Computed values

1. IrAl [P3m1], Cd dopant on an Al site (site 2 of 4), -3% (0001) epitaxial strain, dopant fraction 1/16: DFT-PBEsol (remark: doubtful: it includes the strain energy of another functional's geometry) substitution energy 2.15 eV
2. zinc-blende copper(I) chloride [F-43m], Br dopant on a Cl site, substituted fraction x = 1/16: DFT-PBEsol (remark: doubtful: it includes the strain energy of another functional's geometry) substitution energy 0.24 eV
3. Sn3H, sheet: DFT-PBEsol electron affinity 4.51 eV
4. bronze-phase titanium dioxide: DFT (LDA) theoretical band gap 2.65 eV [lab value: band gap = 3.0 eV (TiO2 (B), n-type)]
5. GeSnO4 [Cmmm], neutral Ge-on-Sn antisite, 24-atom cell, from the pure elements: MACE-MPA-0 (machine-learned potential) formation energy 0.25 eV
6. vulcanite (CuTe) [Pmmn], sheet, 2 layers: vdW-DF-cx density of states within about 0.2 eV of the Fermi level 0.336 states/eV per atom
7. InAlO3 [R3c], neutral Al vacancy, 40-atom supercell: DFT-PBE mean outward shift of the defect site's first shell of neighbours 0.196 Å, largest shift of a host atom 0.296 Å
8. ordered MoS0.5Te1.5 [P3m1]: rev-vdW-DF2 lattice constant a 3.439 Å, lattice constant c 13.61 Å
9. Mo2S3Se [P3m1], F substituting for S (site 2 of 3), 1 in 12: PBE+D3(BJ) net spin moment of the cell 0.999 μB, largest spin moment on one atom 0.275 μB
10. Al2PAs [R3m], (11-20) surface, 5.9 Å film: DFT-PBEsol electron affinity 5.20 eV
11. HfTiS4 [P21212]: WC (remark: doubtful: the gap is so narrow that the bands may be inverted) electron effective mass 0.73 m_e
12. φ-AgIn2 [I4/mcm], (101)-oriented surface, film 6.6 angstroms in thickness: DFT-r2SCAN work function 4.06 eV